formula  space group  measured  theory  result
V2Mo2O11  P-1  -  r2SCAN+rVV10  density 4.15 g/cm³; energy above competing phases 20 meV/atom; cohesive energy 5.81 eV/atom
Li2SiO3  C2221  Li2SiO3 (Cmc21): density 2.52 g/cm³ (298 K)  PBEsol  density 2.56 g/cm³
cubic CsSrBr₃  Pm-3m  -  r2SCAN+rVV10  density 3.70 g/cm³; energy above competing phases 44 meV/atom; cohesive energy 3.69 eV/atom
CaAl2O(BO3)2  R32  -  r2SCAN+rVV10  density 2.42 g/cm³; energy above competing phases 59 meV/atom; cohesive energy 6.60 eV/atom
MgZrN₂  P3m1  -  r²SCAN  density 4.69 g/cm³; cohesive energy 5.76 eV/atom
ScSnSbO6  P312  -  r²SCAN  density 5.88 g/cm³; energy above competing phases 62 meV/atom; cohesive energy 5.25 eV/atom
ordered Pb₃I₃.₅Br₃.₅  C2/m  -  r2SCAN+rVV10  density 6.27 g/cm³; cohesive energy 2.74 eV/atom
BaReOsP2  P4/nmm  -  PBE  density 9.34 g/cm³; energy above competing phases 38 meV/atom; cohesive energy 5.63 eV/atom; states at Fermi level 0.58 per eV per atom
CrRh₂Te₄  C2/m  -  r2SCAN+rVV10  density 7.98 g/cm³; energy above competing phases 16 meV/atom; cohesive energy 4.06 eV/atom; states at Fermi level 0.34 per eV per atom
TmCu₂ScS₄  P2/m  -  r²SCAN  density 5.18 g/cm³; energy above competing phases 21 meV/atom
TbW₂Si₂C  P4/mmm  -  r²SCAN  density 10.56 g/cm³; energy above competing phases 74 meV/atom; states at Fermi level 0.36 per eV per atom
MgAlCH  P3m1  -  r²SCAN  density 2.35 g/cm³; energy above competing phases 78 meV/atom; cohesive energy 3.95 eV/atom
BiCdO₂Br  P2₁/m  -  r2SCAN+rVV10  density 7.30 g/cm³; energy above competing phases -12 meV/atom; cohesive energy 3.52 eV/atom
In₂Ge₃Te₃O₁₈  P321  -  HSE06  density 6.04 g/cm³
Ba4Pd3As3  Amm2  -  r²SCAN  density 6.39 g/cm³; cohesive energy 3.96 eV/atom; states at Fermi level 0.322 per eV per atom
SnF₃  R-3  -  r²SCAN  density 4.28 g/cm³; energy above competing phases 29 meV/atom; cohesive energy 4.05 eV/atom